Q: What does HSE06 (relaxed in HSE06) give for F on O's site in amorphous Ga-Zn oxide (Ga:Zn = 5:1) (at an O site originally bonded to Ga at 1.79 Å, Ga at 1.88 Å, Ga at 1.91 Å) (remark: a learned potential made the glass; not checked against measurements; one site in one model)?
A: The charge-state transition level (1+/1−) under the CBM is 0.70 eV.

Q: What does HSE06 on r2SCAN geometries give for substitutional Ga on the Si site at the interstitial-type Frank partial dislocation in Si (silicon) (Fd-3m) (Burgers vector 1/3⟨111⟩, line along ⟨110⟩, fault plane (111), core structure: 5/7 ring, with every atom fourfold, one defect per 15.4 Å of line) (remark: the same calculation in r2SCAN missed its lab check)?
A: The binding energy to the dislocation in charge state -1 (positive = attractive) is 0.53 eV.

Q: What does PW6B95-D3(BJ)//ωB97X-D3(BJ) (ωB97X-V for some structures) give for the gas-phase silylation reaction NiCl₂ + Si₂H₆ → Ni(SiH₃)Cl + SiH₃Cl (remark: not checked against measurements)?
A: The Δ‡H at 298 K (triplet PES, referenced to separated reactants) is 36.1 kJ mol⁻¹.

Q: What does HSE06 on r2SCAN geometries give for a Ga atom (neighbours O at 1.80, 1.83, 1.91 and 1.96 Å; nearest metal Zn at 2.83 Å; 3.11 Å from the defect) at an O vacancy (charge +1; the missing O was bonded to 1 Ga and 3 Zn; nearest metals Zn at 1.6 Å, Zn at 1.7 Å, Zn at 2.4 Å, Ga at 3.1 Å and Ga at 3.3 Å) in amorphous Ga-Zn oxide (Ga:Zn = 1:1) (remark: a learned potential made the glass; this form is never the stable one in HSE06)?
A: The local s spin magnetization inside the PAW sphere is 0.002 electrons, the p spin population ρ_p inside the atom's PAW sphere is 0.000 electrons and the d spin density integrated over the atom's PAW sphere is 0.000 electrons.

Q: What does rev-vdW-DF2//r2SCAN+rVV10 give for the reaction [C2F3O2]* + Mo(CO)6 → [C2F3O2]Mo(CO)5* + CO at a full inhibitor layer of CF3COOH (bound by CF3COOH + OH* → C2O2F3* + H2O; 3.4 per nm²), less one molecule per cell, on amorphous SiO2 with 4.1 OH per nm² (1.45 nm² cell) (remark: not checked against measurements; one patch of a glass that a learned potential made; the slab has a lower form)?
A: The final-state energy with products adsorbed, relative to reactants at infinite separation is 0.71 eV.

Task: estimate the LAK on r2SCAN geometries result for an O atom (bonded to 2 Ga and 1 Zn; 3.69 Å from the defect) at interstitial H (charge -1; as a hydroxyl; nearest metals Ga at 2.5 Å, In at 2.7 Å, Zn at 3.0 Å, In at 3.4 Å and In at 3.5 Å) in a-InGaZnO₄ model prepared by cooling at 270 K/ps (remark: such values missed their lab check; a learned potential made the glass; it may ionize in a larger cell; metals trap two of the electrons, and in HSE06 such forms are almost never as stable as charge +1).
Answer: ¹⁷O quadrupole coupling constant (C_Q) 4.31 MHz

Q: What does r2SCAN on r2SCAN+rVV10 geometries give for a surface Hf atom (bonded to 6 O and H; 1.0 Å below the adsorbate-free surface's top heavy atom) beside reacted SiH4 (split into SiH3 (on Hf and O) and H (on Hf)) on bare monoclinic HfO2(001) (coverage 0.95 per nm²) (remark: the surface is metastable, as it has a lower form; other products may be lower)?
A: The ground-state Bader charge of Hf is 2.58 e and the Hf Bader charge (core-hole state, incl. hole charge) is 2.69 e.

Task: estimate the ωB97M-V//ωB97X-D3(BJ) result for the gas-phase dissociation ZrCpH3⁺ (rearranged) → ZrH3⁺ + Cp (remark: not checked against measurements).
Answer: 0 K dissociation energy 4.83 eV